In3AlN4 (R3m), -2% biaxial strain in the (10-10) plane by GFN1-xTB (tight binding) -> average volume per atom 15.8 Å³ per atom
rock-salt strontium selenide (Fm-3m) by PBEsol -> calculated electronic band gap 2.02 eV [measured: band gap 3.81 eV (NaCl type, single crystal, 2 K, indirect, X conduction band to Γ valence band)]
monoclinic zirconium dioxide by PBEsol (remark: doubtful: it includes the strain energy of another functional's geometry) -> ΔE_f -3.54 eV atom⁻¹ [measured: formation enthalpy -258.1 kcal/mol (monoclinic)]
monoclinic Ta2YLaO8 (P2) by PBE -> electron band mass 1.80 m_0